{"formula": "Fr3 I1 O1", "sg": "P6_3/mmc", "xc": "r2SCAN+rVV10", "nearest-neighbour Fr–O distance [Å]": 2.87, "nearest-neighbour Fr–I distance [Å]": 4.08}
{"formula": "Al3 Y4 Zn1", "sg": "Imm2", "xc": "DFT-r2SCAN", "yttrium 4d density of states at the Fermi energy per eV per yttrium atom": 0.94, "zinc 3d density of states at the Fermi energy per eV per zinc atom": 0.014, "aluminum 3p density of states at the Fermi energy per eV per aluminum atom": 0.36}